| Compound | Symmetry | Method | Remark | Heat of formation [eV atom⁻¹] | observed |
|---|---|---|---|---|---|
| In3AlP2Sb2 | Cm | LAK | doubtful: it includes the strain energy of another functional's geometry | -0.34 | - |
| phosphorus trioxide (P2O3) | Cmc2_1 | rSCAN | doubtful: it includes the strain energy of another functional's geometry | -1.57 | P4O6 (P21/m): formation enthalpy -1640.1 kJ/mol (298 K) |